compound  space group  functional  result
Li3MnV(P2O7)2  P1  r2SCAN+U  manganese site moment 4.18 Bohr magnetons; vanadium site moment 1.56 Bohr magnetons
monoclinic Sr2CaScSe4  P2/m  r2SCAN+rVV10  scandium site moment 0.10 Bohr magnetons
MnAlCr2Se6  R3  r2SCAN  manganese site moment 3.97 Bohr magnetons; aluminum site moment 0.05 Bohr magnetons
monoclinic PaSe2S  P2_1/m  r2SCAN+rVV10  protactinium site moment 0.25 Bohr magnetons
hexagonal HfFeAl  P-62m  r2SCAN  hafnium site moment -0.19 Bohr magnetons
CrZn8  I4/mmm  r2SCAN  chromium site moment 3.43 Bohr magnetons
monoclinic Tl2MnI2Br4  C2/m  r2SCAN+U+rVV10  manganese site moment 3.86 Bohr magnetons; iodine site moment -0.26 Bohr magnetons; bromine site moment -0.08 Bohr magnetons
rhombohedral La7BCl12  R-3  r2SCAN+rVV10  boron site moment -0.08 Bohr magnetons